DFT results

rVV10 run on monoclinic Hf₂TaSe₆ [C2/m, monoclinic] finished: E_form = -1.06 eV/atom
BEEF-vdW run on SnGeTe3 [P-31m], sheet, 1 layer finished: E_form = -0.08 eV/atom
PET-OMat-S (machine-learned potential) run on Sc5SbP3Se [Cm] finished: E_form = -1.41 eV/atom
hybrid DFT (HSE06) run on trigonal Ti₈Al₂C₃N₃ [P3̄m1, trigonal] finished: E_form = -1.26 eV/atom